DFT results

crystal, case, method, remark, result
am-InGaZnO4, "96 O atoms, defect-free, melt-quenched sample 5", r2SCAN meta-GGA, not checked against measurements; a learned potential made the glass, standard deviation over atoms of the initial-state O 1s shift 0.33 eV; lowest initial-state O 1s binding-energy shift (relative to their mean) -0.67 eV; highest initial-state O 1s binding-energy shift (relative to their mean) 0.68 eV
wurtzite Al0.67Sc0.33N with Mg on 4.17% of the cation sites and Si on 4.17% of the cation sites, "stress-free, one quasi-random Al28Sc16Si2Mg2N48 cell", r2SCAN+rVV10, -, longitudinal sound speed along c at open circuit 8.75 km/s
Mo((CH3)3CN)2 adsorbed on Mo(110), -, rev-vdW-DF2, a ligand is bound by another atom than usual, shortest bond from adsorbate Mo to surface Mo 2.43 Å; shortest bond from adsorbate N to surface Mo 2.06 Å; longest C-C bond length within the adsorbate 1.54 Å; longest Mo-C bond length within the adsorbate 2.62 Å; Mo-N bond length within the adsorbate 2.15 Å; longest C-N bond length within the adsorbate 1.52 Å
"amorphous Si2N2O with 1.7 NH2, 3.4 OH and 3.4 NH per nm²", "reaction N-H* + B2H6 → N-B2H5* + H2, 1.18 nm² cell, gas at 10 Pa", transition-state theory on ωB97M-V//r2SCAN+rVV10, r2SCAN+rVV10 missed its lab check on sticking probabilities; a lower path may exist; its edge-sharing tetrahedra may be unusually reactive; one patch of a glass that a learned potential made; other bonds change too; the slab has a lower form; with estimated vibrations, log10 of the rate constant of the reaction from the adsorbed state in s⁻¹ (250 °C) -1.6
gas-phase dissociative electron attachment e⁻ + SeH(iPr) → Se(iPr) + H⁻, -, B2GP-PLYP-D3(BJ)//ωB97X-D3(BJ), not checked against measurements, thermochemical threshold energy at 0 K 2.62 eV
gas-phase dissociative ionization e⁻ + BCl(OEt) → B(OEt) + Cl⁺ + 2 e⁻, -, B2GP-PLYP-D3(BJ)//ωB97X-D3(BJ), not checked against measurements, thermochemical threshold energy at 0 K 16.07 eV
HCO(a) → CO(a) + H(a) on the Si-terminated (112) face of the tetragonal polymorph of WSi2, -, rev-vdW-DF2, this method missed its lab check, activation barrier from the adsorbed reactant 1.20 eV
"scandium-doped ZrO2 in the polar Pca2_1 phase, Sc on 6.25% of cation sites with compensating V_O on 1.56% of O sites", "biaxially strained (-3%) (111) film, one Zr30Sc2O63 special quasi-random supercell, monodomain state, direction 1 the long axis and direction 3 the polar axis, with P measured from fluorite", DFT-LDA, not checked against measurements, elastic constant C11 426 GPa; elastic constant C22 400 GPa; elastic constant C33 368 GPa; elastic constant C23 140 GPa; elastic constant C13 166 GPa; elastic constant C12 208 GPa